Calculated properties

[RPBE on rescaled rev-vdW-DF2 geometries] single substitutional Pd impurity in the surface plane of Al(111) (remark: the same calculation in rev-vdW-DF2 missed its lab check on pure metals): reaction energy ΔE for host + Pd(s) → Pd-substituted host + Al(s) = -1.49 eV, E_seg (vs. equivalent site 4.7 Å deep, negative when this site is preferred) = -0.04 eV
[rev-vdW-DF2] Si/Ti-terminated TiSi(210) with one Ti atom 0.4 Å below the surface replaced by Zn, lattice parameters b < c < a (remark: this method missed its lab check on pure metals): reaction energy ΔE for host + Zn(s) → Zn-substituted host + Ti(s) = 1.36 eV, E_seg (vs. equivalent site 5.1 Å deep, negative when this site is preferred) = -1.79 eV